Calculated properties

We ran r2SCAN on a substitutional selenium impurity at the carbon site (SeC) (next to 3 Hf and 3 Ti) in Hf2TiC2N (space group P3m1) (substitution level 1/8) and found that its lattice constant a is 3.258 Å, its lattice constant c is 7.889 Å, its mean distance from the doped site to its 6 nearest neighbours is 2.484 Å and its change in volume per atom is 5.158 %.

We ran r2SCAN on WU2 (space group I4/mmm) and found that its lattice constant a is 3.427 Å and its lattice constant c is 9.651 Å.

We ran r2SCAN on a substitutional iron impurity at the cobalt site (FeCo) (site 2 of 2) in Al6Ni3Co2Rh (space group Amm2) (substitution level 1/4) and found that its lattice constant a is 2.870 Å, its lattice constant b is 5.720 Å, its lattice constant c is 17.34 Å, its mean distance from the doped site to its 8 nearest neighbours is 2.445 Å and its change in volume per atom is 0.007 %.

When Sr substituting for Y in cubic Laves phase YCo2 (space group Fd-3m) (25% Sr) is calculated with PBEsol, the lattice constant a is 7.121 Å, the mean distance from the doped site to its 16 nearest neighbours is 3.012 Å and the change in volume per atom is 2.582 %.